{"compound": "sulvanite-type Cu3VTe4", "space_group": "P-43m", "method": "r²SCAN", "volumetric mass density [g cm⁻³]": 6.06, "decomposition energy ΔEd (compound minus competing phases) [meV/atom]": -49, "cohesion energy [eV/atom]": 3.48}
{"compound": "1T-TiTe2", "space_group": "P-3m1", "measured": "density = 6.26 g/cm³ (CdI2 type, X-ray diffraction)", "method": "optB88-vdW", "volumetric mass density [g cm⁻³]": 6.10, "decomposition energy ΔEd (compound minus competing phases) [meV/atom]": -31, "DOS(EF) [per eV per atom]": 0.51}
{"compound": "Ca6SiBi2", "space_group": "P21/c", "method": "r²SCAN", "volumetric mass density [g cm⁻³]": 3.62, "decomposition energy ΔEd (compound minus competing phases) [meV/atom]": 134, "cohesion energy [eV/atom]": 3.08}
{"compound": "NaAgZn4Sc2O8", "space_group": "P63/mmc", "method": "r²SCAN", "volumetric mass density [g cm⁻³]": 5.17, "decomposition energy ΔEd (compound minus competing phases) [meV/atom]": 3, "cohesion energy [eV/atom]": 4.76}
{"compound": "LiYZnAs2", "space_group": "P3m1", "method": "r²SCAN", "volumetric mass density [g cm⁻³]": 5.11, "decomposition energy ΔEd (compound minus competing phases) [meV/atom]": 33, "cohesion energy [eV/atom]": 3.65}
{"compound": "AgBi3", "space_group": "Imm2", "method": "r2SCAN+rVV10", "volumetric mass density [g cm⁻³]": 10.61, "decomposition energy ΔEd (compound minus competing phases) [meV/atom]": 164, "cohesion energy [eV/atom]": 2.54, "DOS(EF) [per eV per atom]": 0.43}
{"compound": "CuGaTeSe", "space_group": "Pmm2", "method": "r²SCAN", "volumetric mass density [g cm⁻³]": 5.76, "decomposition energy ΔEd (compound minus competing phases) [meV/atom]": 34, "cohesion energy [eV/atom]": 3.31}
{"compound": "ZrNb3O6", "space_group": "P6322", "system": "without spin polarization", "method": "r²SCAN", "volumetric mass density [g cm⁻³]": 6.31, "cohesion energy [eV/atom]": 6.90, "DOS(EF) [per eV per atom]": 0.474}
{"compound": "Ge3SiS8", "space_group": "P-42m", "method": "r2SCAN+rVV10", "volumetric mass density [g cm⁻³]": 3.18, "decomposition energy ΔEd (compound minus competing phases) [meV/atom]": 33, "cohesion energy [eV/atom]": 3.92}
{"compound": "Sc4Ga4Ti7GeNb4Sb4O48", "space_group": "Cm", "method": "r²SCAN", "volumetric mass density [g cm⁻³]": 5.23, "decomposition energy ΔEd (compound minus competing phases) [meV/atom]": 41, "cohesion energy [eV/atom]": 6.01}
{"compound": "Bi7Te", "space_group": "Pnnm", "method": "r2SCAN+rVV10", "volumetric mass density [g cm⁻³]": 9.44, "decomposition energy ΔEd (compound minus competing phases) [meV/atom]": 28, "cohesion energy [eV/atom]": 2.57, "DOS(EF) [per eV per atom]": 0.15}
{"compound": "LiSc5Zr3N9", "space_group": "Cm", "method": "r²SCAN", "volumetric mass density [g cm⁻³]": 5.06, "decomposition energy ΔEd (compound minus competing phases) [meV/atom]": 9, "cohesion energy [eV/atom]": 6.56, "DOS(EF) [per eV per atom]": 0.11}